DFT results

ZrO2(-111) (monoclinic, hydroxylated, bridging OH at 4.5 nm⁻²), surface Zr atom (bonded to 6 O, and to O of the adsorbate; 1.6 Å below the adsorbate-free surface's top heavy atom; one of 2 alike) beside intact adsorbed Si(nPr)(OMe)3, surface concentration Γ = 0.75 nm⁻²
functional: r2SCAN ΔSCF on r2SCAN+rVV10 geometries
remark: its lab check passed, but had no case like this; a bond of the surface opens; less sure for a transition metal in a compound
Zr 3d5/2 CLS relative to the substrate component: 0.05 eV
initial-state contribution to the substrate-referenced zirconium 3d5/2 binding-energy shift: -0.04 eV
core-hole screening contribution to the Zr 3d5/2 BE shift relative to the substrate signal: 0.09 eV